When NaCl (Fm-3m) is measured, the ionisation energy is 8.54 eV (photoelectric threshold). The (110) surface of rock-salt NaCl (Fm-3m) (15.8 Å film) was studied in HSEsol, where its ionization energy equals 7.27 eV.
A (11-20) slab of scandium aluminate (R3c) (5.1 Å thick) was studied in PBE, where its ionization energy equals 6.43 eV.
Within PBEsol, a (11-20) slab of Al1 N2 Sc1 (R-3m) (9.1 Å thick) is found to have an ionization energy of 3.78 eV.
A (110) slab of barium telluride (~10 Å thick) was studied in LDA, where its ionization energy equals 4.22 eV.
Within PBE, a (11-20) slab of As1 In3 P2 (P3m1) (4.2 Å thick) is found to have an ionization energy of 5.37 eV.
A (111) film of Mg2Ge (about 11 Å thick, with Be for the outermost Mg) was studied in PBEsol, where its ionization energy equals 4.92 eV.
Within WC, a (010) slab of Ge5 Si1 (Imm2) (film thickness: 12.1 Å, termination: H) is found to have an ionization energy of 4.31 eV.
Within PBEsol, a (0001) slab of rhodium sesquioxide (R-3c) (14.0 Å thick) is found to have an ionization energy of 5.00 eV.
Within PBE, a (110) slab of β-silicon carbide (film thickness: 18.6 Å, termination: H) is found to have an ionization energy of 5.07 eV.
A (010) slab of As3 Ga2 In2 P1 (Cm) (4.1 Å thick) was studied in PW91, where its ionization energy equals 5.24 eV.
A (010) slab of Ge1 N4 Si2 (P2$_{1}$/m) (7.5 Å thick) was studied in rSCAN, where its ionization energy equals 6.12 eV.
As measured, SiO2 (amorphous) has an ionisation energy of 9.4 eV. Within HSEsol, a (100) slab of stishovite (silicon dioxide) (14.7 Å thick) is found to have an ionization energy of 9.99 eV.
A (11-20) slab of Al1 Ga2 P3 (P3m1) (7.7 Å thick) was studied in LDA, where its ionization energy equals 5.65 eV.
An ultrathin sheet of Ge1 S1 Se1 (P3m1) (1L) was studied in r2SCAN+D3(BJ) (remark: doubtful), where its ionization energy equals 6.30 eV.
A (0001) slab of alpha-quartz germania (P3$_{2}$21) (9.5 Å thick) was studied in PBEsol, where its ionization energy equals 8.23 eV.
Within PBEsol, a (100) slab of Br1 Cl1 Ti1 (P4/nmm) (6.9 Å thick) is found to have an ionization energy of 4.23 eV.